First-principles data

Compound	Symmetry	Case	Theory	Remark	Result
AuAsS	Pca21, #29	electron transport	r2SCAN+SOC	The undoped crystal's own electrons and holes change the coefficient by 10 μV/K or more up to 10¹⁸ per cm³ at 600 K and up to 10¹⁹ at 900 K, and the second set's often at heavier doping and lower temperature too. Those values hang on the gap, and on giving electrons and holes the same relaxation time. r2SCAN usually makes a gap too narrow. HSE06 gives these bands a gap of 0.84 eV	highest power factor over relaxation time (300 K) 6.8 ×10¹⁰ W/(m K² s); highest power factor over relaxation time (600 K) 21 ×10¹⁰ W/(m K² s); highest power factor over relaxation time (900 K) 37 ×10¹⁰ W/(m K² s)
Sc2SnTe4	C2/m, #12	-	HSE06+SOC	-	undoped Seebeck coefficient (third, 300 K) 2 μV/K; undoped Seebeck coefficient (third, 600 K) -47 μV/K; undoped Seebeck coefficient (third, 900 K) -55 μV/K
CoSnF6	R-3, #148	at a temperature of 300 K	r2SCAN+U	-	frequency below which heat is carried in 100 nm grains (50%) 67 cm-1; frequency below which heat is carried in 100 nm grains (90%) 168 cm-1
langasite-type CTAS	-	-	r2SCAN	signs depend on the cell's orientation	Pockels coefficient (r11) 0.96 pm/V; Pockels coefficient (r41) -0.06 pm/V